Computed values

With DFT (r2SCAN), we obtain for hexagonal CsInO2 (space group P6_3/mmc) (under an applied pressure of 4 GPa) a hole effective mass mh* harmonically averaged over directions of 1.030 mₑ.
Calculations on 2H delafossite AlCuO2 with DFT (PBE) yield a computed energy band gap of 1.82 eV.